Simulation summary

amorphous Si2N2O surface bearing 1.7 NH2 groups, 3.4 OH groups and 3.4 NH groups per square nanometer, etch step (*NH)(*O)SiF2 + HCl(g) → (*O)SiClF2···*NH2 (HCl adding across the Si-N back bond; once the site has reacted with 1 HF), at the Si initially coordinated to two F (1.58, 1.60 Å), one O (1.62 Å) and one N (1.68 Å), 1.18 nm² surface cell
functional: r2SCAN+rVV10
remark: not checked against measurements; a proton is already shared or passed in the adsorbed state; one patch of a glass that a learned potential made; one site of one small amorphous model; the surface is metastable, as it has a lower form
adsorption energy of the pre-reaction complex (negative if exothermic): -0.95 eV

thermal ALD of Mo on Mo(111) from MoCp(CO)2(NO), then HCOOH, doses: 10 Pa for 2 s then 100 Pa for 10 s, with 5 s purges
functional: a mean-field microkinetic model on RPBE//rev-vdW-DF2 (worse than guessing on published processes)
remark: this model missed its lab check; the precursor already loosens a ligand as it lands; the model has no sink for the precursor's carbon, so any that stays limits growth; saturation is unsure, as dense layers rebuild the surface; self-limited growth
net Mo atom uptake per ALD cycle at 400 °C: 3.5 atoms/nm²

regular As-As bond + O, near the Al2O3/In0.5Ga0.5As(001) interface, As-terminated, 1.2 Å below the upper Al2O3/As-terminated In0.5Ga0.5As(001) interface (interface 1), in the In0.5Ga0.5As
functional: TASK
remark: one site in one model; one charge is only metastable; the passivant doesn't stay bonded at the defect; a nearby site is lower; a lower state of another sort isn't counted; includes a wider rearrangement of the stack; the same calculation in HSE06 missed its lab check
0/-1 trap level above the In0.5Ga0.5As valence band edge: 0.89 eV

H2 on Al/Rh-terminated RhAl(110) with 4.9 preadsorbed I atoms/nm², lateral cell area: 1.01 nm²
functional: rev-vdW-DF2
sum of net atomic Bader charges over the adsorbate: -0.01 e
adsorption-induced work function change: 0.03 eV
highest harmonic wavenumber of the adsorbate: 2409 cm^-1

low-density a-InGaZnO4 (ρ = 5.53 g/cm³), O atom (neighbours Ga at 1.84 Å (which has 4 O), In at 2.10 Å (4 O), In at 2.14 Å (4 O); 3.48 Å from the defect) at an O vacancy (charge 0; the missing O was bonded to 3 In and 1 Zn; nearest metals In at 1.7 Å, Zn at 2.0 Å, In at 2.5 Å, In at 2.9 Å and In at 2.9 Å), broadening width 1 eV, energies corrected to reproduce the experimental peak in ZnO
functional: r2SCAN with half a core hole
remark: not checked against measurements; a learned potential made the glass
oxygen K-edge photoabsorption cross section at peak 1 of 3: 1.21 Mb
σ_peak (O K-edge, 2nd of 3 peaks): 0.72 Mb
peak absorption cross section σ_peak at the oxygen K edge (3rd peak out of 3): 0.50 Mb

cubic NbN [Fm-3m], uniaxial strain ⊥ (111), zero transverse strain
functional: r²SCAN
remark: in r2SCAN the structure is unstable, or nearly so, even before it's strained
length of the most stretched Nb–N bond at 33% tensile strain: 2.472 angstrom
length of the most stretched Nb–N bond at 36% tensile strain: 2.498 angstrom
length of the most stretched Nb–N bond at 39% tensile strain: 2.525 angstrom
length of the most stretched Nb–N bond at 42% tensile strain: 2.552 angstrom
length of the most stretched Nb–N bond at 45% tensile strain: 2.579 angstrom
length of the most stretched Nb–N bond at 48% tensile strain: 2.607 angstrom

N_O near the a-HfO2/a-In3GaZn2O8 interface, 0.5 Å into the amorphous In3GaZn2O8 from interface 1, at a site bonded to 1 Ga + 1 Hf + 1 Zn, Fermi level at the VBM of amorphous In3GaZn2O8, against N2 molecules and O2 molecules
functional: HSE
remark: one site in one model; includes a wider rearrangement of the stack; not checked against measurements
formation energy of the defect with charge q = -1: 6.82 eV

a-InZnO (In:Zn = 1:1), O atom (bonded to 1 In and 2 Zn; 2.46 Å from the defect) at an O vacancy (charge 0; the missing O was bonded to 1 In and 3 Zn; nearest metals In at 1.5 Å, Zn at 1.9 Å, Zn at 2.2 Å, Zn at 2.9 Å and Zn at 3.3 Å)
functional: r²SCAN
remark: not checked against measurements; a learned potential made the glass; with the core hole its sign may differ
initial-state O 1s core-level binding energy shift relative to the O average in the defect-free film: -0.35 eV
initial-state O 1s core-level binding energy shift relative to the same atom in the defect-free structure: 0.15 eV

short-circuited Ru(0001)/Pca2_1-Hf0.5Zr0.5O2(111)/Ru(0001) heterostructure, 6 cation planes thick, ordered alloy, hcp Ru strained to fit the film, abrupt single-domain model, polarization counted from cubic fluorite, with Sc in place of all the outermost cations and 1/2 O removed for each outermost cation at its top interface, polarized away from the top interface
functional: PBEsol with a finer k-mesh on r2SCAN+rVV10 geometries
remark: the same calculation in HSE06 missed its lab check
conduction-band offset from the electrode Fermi level (P away from the interface): 1.90 eV
conduction-band offset from the electrode Fermi level (P toward the interface): 1.71 eV
Schottky barrier for holes Φ_Bp (P away from the contact): 2.08 eV
p-type SBH (polarization into the interface): 2.27 eV

zincite (ZnO), (Na_Zn + N_O) complex, charge -1, spin 1/2, about C3v symmetry, nucleus: Na with 3 O at 2.16 to 2.17 Å and 1 N at 2.30 Å, part of the defect, 2.3 Å from the atom with the most spin
functional: PBEsol on HSE06 geometries
²³Na quadrupolar coupling constant C_Q: 4.00 MHz
integrated spin magnetization in the atom's Voronoi volume: 0.032 electrons

corundum (Al2O3), F_i, charge state +1
functional: HSE06 (partly with r2SCAN force constants) + T-matrix
remark: not checked against measurements; the defect's scattering is probably a little low; a charged defect's resonance can depend on the cell's size
lowest resonant phonon-scattering frequency, sharp or broad, from the scattering phase shifts: 4.1 THz

polar o-phase (Pca21) ZrO2 (010) film with 6 layers of metal ions and vacuum on both sides, polar axis along c, 2×1 supercell, clean surfaces, 2 Al substituting for Zr in the second cation layer, 1 O vacancy, both per 54 Å² supercell
functional: r2SCAN+rVV10
remark: not checked against measurements
energy of solution with corundum consumed and monoclinic ZrO2 released: 0.586 eV per Al
change in E_vac(dopant side) − E_vac(far side) due to doping: -0.44 eV

BaF2 bulk phase [Fm-3m], etch reaction BaF2(s) + 2 pyridine(g) → BaF2(py)2(g) (py = pyridine)
functional: rev-vdW-DF2//r2SCAN+rVV10
remark: only r2SCAN+rVV10 has a lab check's verdict
total reaction energy per atom removed: 2.35 eV

rock salt GaN with Be on 8.33% of the cation sites and Hf on 8.33% of the cation sites, stress-free, one quasi-random Ga40Be4Hf4N48 cell
functional: r²SCAN
remark: not checked against measurements
a: 4.258 angstrom

Si dangling bond plus S, back-bonded to two Si and one O, near the interface of a HfO2/SiO2 stack on Si(001), d = 0.6 Å into Si, interface 1: upper Si(001)/SiO2
functional: r²SCAN
remark: one site in one model; the site was built around H, so may be tight; a lower structure may be missing; the passivant also bonds to other atoms; its rebonding leaves an atom further out short of a bond; not checked against measurements
energy released on binding a free S atom, with the defect in charge state 0 both before and after: 3.73 eV
S detachment energy to a free atom (electron chemical potential at the Si valence band top, positive if bound): 3.61 eV

amorphous In-Ga oxide (In:Ga = 1:5), O atom (neighbours Ga at 1.82 Å (which has 4 O), Ga at 1.97 Å (5 O), In at 2.19 Å (5 O)), defect-free, quenched sample 4, 1 eV broadening, energy scale calibrated to ZnO's measured peak
functional: LAK with a full core hole on r2SCAN geometries
remark: such values missed their lab check; a learned potential made the glass
oxygen K-edge photoabsorption onset (defined by σ reaching 0.25 Mb): 531.94 eV
centroid energy of the O K-edge absorption spectrum between 528 and 548 eV: 538.32 eV
O K-edge XANES peak energy (peak 1 of 4): 533.1 eV
O K-edge absorption peak energy (2nd of 4 peaks): 535.3 eV
position of the 3rd of 4 oxygen K-edge X-ray absorption peaks: 539.7 eV
position of the 4th of 4 absorption peaks at the O K edge: 544.0 eV

cubic Cu2O [Pn-3m], (Zn_Cu + Cl_O) complex, charge 0, atom: Zn with 1 O at 1.92 Å and 2 Cu at 2.36 to 2.37 Å, part of the defect
functional: HSE06 ΔSCF on r2SCAN geometries
remark: such values missed their lab check, which had only other elements
Zn 2p core-level binding energy shift relative to substitutional Zn on the Cu site in charge state +1: -1.49 eV

H_O (one H on an O site) in amorphous Al-Sn-Zn oxide with Al:Sn:Zn = 1:2:4, n-type limit (E_F at the CBM), references ½O2 and ½H2
functional: HISS
remark: a learned potential made the glass; not checked against measurements; some of its traps are shallow in r2SCAN, and may ionise in a larger cell; at some sites another trap is over 1 eV lower
standard deviation of the defect formation energy across sites (q = -1): 0.65 eV

ferroelectric orthorhombic HfO2, (Al_Hf + Al_Hf) complex, charge -1, spin 1/2, about C1 symmetry, nucleus: Al with 5 O at 1.87 to 2.18 Å, part of the defect, 2.73 Å from the atom with the most spin
functional: DD-PBE0 on HSE06 geometries
remark: this charge is never the stable one; the electron may be partly the host's own; the isotropic part lacks core polarization
isotropic ²⁷Al HFCC: -4.60 MHz
²⁷Al dipolar hyperfine coupling b (A_∥ = a_iso + 2b): 0.57 MHz

non-crystalline In–Ga–Zn oxide with [In]:[Ga]:[Zn] = 3:1:1, Zn atom (neighbours O at 1.98, 2.02 and 2.05 Å; H at 1.63 Å; nearest metal Ga at 2.90 Å; 1.63 Å from the defect) at interstitial H (charge -1; as H on metal; nearest metals Zn at 1.6 Å, Ga at 1.8 Å, In at 3.1 Å, In at 3.3 Å and In at 3.3 Å)
functional: r2SCAN ΔSCF
remark: not checked against measurements; a learned potential made the glass; usually not the lowest form at this charge; without the cell's charged background, about 0.2 eV higher per unit of positive charge
E_B(Zn 2p) − ⟨E_B(Zn 2p, defect-free film)⟩: 0.06 eV

adsorbate-free AlN(10-10), ordered monolayer of the phosphonic acid C6H7O3P (R-PO(OH)2 → RPO3H* + H*, R = phenyl, H* on a surface anion), coverage 2.59 molecules nm⁻², 2 per surface cell
functional: rev-vdW-DF2
remark: not checked against measurements; protons moved, so the layer isn't quite the equation's product
average reaction energy per adsorbate (uncoated surface and gas as reference, negative = favourable): -6.64 eV
ΔE_rxn per unit area (vs uncoated surface + gas, negative if exothermic): -17.2 eV/nm²

amorphous In-Zn oxide (In:Zn = 1:3), O atom (bonded to 4 Zn; 3.04 Å from the defect) at an O vacancy holding two H (charge 0; as two H on metals; the missing O was bonded to 1 In and 3 Zn; nearest metals In at 2.0 Å, Zn at 2.1 Å, Zn at 2.1 Å, Zn at 2.3 Å and In at 3.3 Å)
functional: HSE06 on r2SCAN geometries
remark: such values missed their lab check; a learned potential made the glass
¹⁷O quadrupolar coupling constant C_Q: 2.37 MHz

amorphous In-Ga-Zn oxide (In:Ga:Zn = 2:3:1), Ga atom (bonded to 4 O; 3.17 Å from the defect) at an O vacancy (charge +2; the missing O was bonded to 2 Ga and 1 Zn; nearest metals Ga at 2.0 Å, Zn at 2.1 Å, Zn at 2.7 Å, Ga at 3.2 Å and Ga at 3.2 Å)
functional: r²SCAN
remark: such values missed their lab check; a learned potential made the glass; includes a lasting rearrangement of the glass
⁷¹Ga NMR quadrupolar coupling parameter C_Q: 16.8 MHz
EFG asymmetry parameter η: 0.70

splitting of surface-bound HI into hydrogen and iodine adatoms on the (0001) face of ruthenium already carrying 6.9 CH3 per square nanometer, lateral cell area: 1.02 nm²
functional: r2SCAN+rVV10//rev-vdW-DF2
remark: the same calculation in rev-vdW-DF2 missed its lab check on clean surfaces' barriers; the saddle has no imaginary mode on a rigid slab; any barrier to entering the layer is left out; the saddle is mainly another motion than the bond's breaking
transition-state energy relative to the gas-phase reactant: -0.04 eV